DFT results

LiAcUO5 (#15) was studied in DFT-r2SCAN, where its non-SOC r2SCAN band gap equals 2.14 eV.

CaAgInF6 (P42nm) was studied in DFT-r2SCAN, where its non-SOC r2SCAN band gap equals 2.50 eV.

Within DFT-r2SCAN, Ca4Bi2O9 (#14) is found to have a non-SOC r2SCAN band gap of 1.58 eV.

Within DFT-r2SCAN, Cs2Rb5O2Cl3 (#139) is found to have a non-SOC r2SCAN band gap of 1.21 eV.